formula, space group, case, theory, remark, result
hcp Ru, P63/mmc, "Sn migration by the vacancy mechanism, path: the lowest for long-range travel, on Ru's site, paired with a vacancy of Ru", GGA-PBEsol, a rival form or path lies close; this method missed its lab check, "pressure derivative of the migration barrier, dE_m/dP 2.7 Å³; dE_m/dε for in-plane biaxial strain, (001) plane (ε > 0 in tension) -66 meV/%; (∂Em/∂ε)_min over orientations, uniaxial stress along [100], tension positive -68 meV/%; upper limit over orientations of the slope of hopping barrier versus tensile strain, uniaxial loading along [100] 63 meV/%"
otherwise H-passivated Si(001)-2×1 surface, -, "reaction PH3(g) → PH2* + H* (dissociative adsorption; PH2 goes to the Si atom and H to the Ge atom) at the two atoms of one dimer (bare Si and bare Ge), 2.36 nm² cell", transition-state theory on RPBE//r²SCAN+rVV10, r2SCAN+rVV10 missed its lab check on barriers, "base-10 logarithm of the rate constant (s⁻¹) at 800 °C, with the adsorbed state as the initial state 9.4; base-10 logarithm of the rate constant (s⁻¹) at 1000 °C, with the adsorbed state as the initial state 9.9"
GaAs (gallium arsenide), -, "H at an interstitial site (H_i), in the lowest form on its migration path", HSE06, the same calculation in r2SCAN missed its lab check, "relaxation volume at charge +1, Fermi level at the top of the valence band 13.1 Å³; charge-state +1 relaxation volume, Fermi level pinned to the conduction band edge 32.0 Å³"
the gas-phase reaction MoO2Br2 + SiH3OSiOSiH3 → MoO2(SiBr(OSiH3)2)Br, -, "second reactant: a molecular model of a twofold Si, which is a silylene; surface modeled: silica", PW6B95-D3(BJ)//ωB97X-D3(BJ), "not checked against measurements; a species has a lower, rearranged form", H(products) − H(reactants) at 298 K -120.4 kJ/mol
"HfO2:Gd,Nb (3.12 and 3.12 cat%, respectively) in the monoclinic P21/c phase", -, "stress-free, one quasi-random Hf30GdNbO64 cell", r²SCAN, not checked against measurements, energy relative to the polar orthorhombic Pca2_1 phase -55.9 meV per formula unit
freestanding (101)-oriented rutile GeO2 (P42/mnm) film 4 cation layers thick, -, bare, r²SCAN+rVV10, not checked against measurements, "mean interplanar spacing of cation planes 1 and 2 over both film surfaces, indexed from each surface inwards 2.399 Å; mean interplanar spacing of cation planes 2 and 3 over both film surfaces, indexed from each surface inwards 2.427 Å"
Si(111) with one H on each top Si atom, -, "etch step (*Si)SiF3 + F(g) → *Si• + SiF4(g) (F• breaking the last Si-Si back bond; once the site has reacted with 2 HF), 1.15 nm² cell", RPBE//r²SCAN+rVV10, r2SCAN+rVV10 missed its lab check on barriers; its electronic state is in doubt; no saddle was found; semilocal DFT tends to lower or remove radicals' barriers, overall barrier including desorption (largest rise from any state to a later one) 0.00 eV
the reaction MoO2Cl2* → MoO2Cl* + Cl* on Mo(321) precovered with 10.8 O per nm², -, 1.11 nm² cell, RPBE//rev-vdW-DF2, "the layer rearranges into a higher form than its reference, and a lower one may exist; an adsorbed state may be short-lived; further bonds break past the saddle", transition-state energy relative to the adsorbed reactant 0.04 eV
Zr(N(CH3)2)4 adsorbed on Si-terminated ZrSi2(021) (axes c < a < b), -, -, optB88-vdW//rev-vdW-DF2, the same calculation in rev-vdW-DF2 missed its lab check on binding energies, Gibbs adsorption energy within the harmonic approximation at 200 °C and 10 Pa -0.37 eV; Gibbs adsorption energy within the harmonic approximation at 300 °C and 10 Pa 0.02 eV; Gibbs adsorption energy within the harmonic approximation at 400 °C and 10 Pa 0.41 eV
"In-Ga-Zn oxide (amorphous, 2:2:1 metal atomic ratio)", -, "O atom (bonded to 2 In and 1 Ga at 1.81 to 2.12 Å), defect-free, quenched sample 1", HSE06 on r²SCAN geometries, such values missed their lab check; a learned potential made the glass, ¹⁷O NMR quadrupolar coupling parameter C_Q 6.77 MHz
amorphous In-Ga-Zn oxide (In:Ga:Zn = 5:1:6), -, "In atom (bonded to 5 O; 3.27 Å from the defect) at interstitial H (charge -1; as H on metal; nearest metals In at 1.9 Å, Zn at 1.9 Å, Zn at 3.0 Å, In at 3.1 Å and In at 3.3 Å)", r²SCAN, "not checked against measurements; a learned potential made the glass; usually not the lowest form at this charge; without the cell's charged background, about 0.2 eV higher per unit of positive charge; with the core hole its sign may differ", "In 1s binding energy shift without final-state effects, relative to the In average in the defect-free film 0.08 eV; defect-induced initial-state shift in the In 1s binding energy of the same atom -0.03 eV"
H2O adsorbed on bare 4H-SiC(11-20), -, "coverage 0.93 per nm², reacted: split into OH (on Si) and H (on C), 1 O-H bond opened", rev-vdW-DF2//r²SCAN+rVV10, the same calculation in r2SCAN+rVV10 missed its lab check; other products may be lower, reactive adsorption energy relative to the gas-phase molecule (negative = exothermic) -3.28 eV